DFT results

## Sb2Se2ICl [Pmn21]
r2SCAN+rVV10 results
theoretical VBM–CBM gap: 1.60 eV

## Ca2NbN3 [P-1]
hybrid DFT (HSE06) results
theoretical VBM–CBM gap: 2.00 eV

## BiHgSbS4 [Cm]
hybrid DFT (HSE06) results
theoretical VBM–CBM gap: 1.52 eV

## α-PbO2-type calcium chloride
hybrid DFT (HSE06) results
theoretical VBM–CBM gap: 7.04 eV
experiment: CaCl2 (Pnnm): band gap 10.5 eV (single crystal, XPS and quantum yield)

## chalcopyrite copper aluminum telluride
r2SCAN+rVV10 results
theoretical VBM–CBM gap: 1.70 eV
experiment: band gap 2.06 eV (approximate)

## IrSi2As3 [P21/m]
hybrid DFT (HSE06) results
theoretical VBM–CBM gap: 0.00 eV

## LuCr₂Ga [Fm3̄m]
hybrid DFT (HSE06) results
theoretical VBM–CBM gap: 0.91 eV

## ThP₃ [P6₃/mmc]
DFT (r2SCAN) results
theoretical VBM–CBM gap: 0.00 eV

## La₂CdO₂Se₂ [P4₂/nmc]
DD-r2SCANH with spin-orbit coupling results
theoretical VBM–CBM gap: 3.43 eV
experiment: band gap 3.3 eV (tetragonal, approximate)

## dyscrasite (Ag₃Sb) [Pmm2]
DFT (r2SCAN) results
theoretical VBM–CBM gap: 0.00 eV
experiment: Ag3Sb (phase not stated): band gap 0 eV (metallic, no gap)

## CaZnO2 [P4/mmm]
hybrid DFT (HSE06) results
theoretical VBM–CBM gap: 0.80 eV

## zinc-blende gallium(III) phosphide
r2SCAN+rVV10 results
theoretical VBM–CBM gap: 1.78 eV
experiment: band gap 2.26 eV (approximate)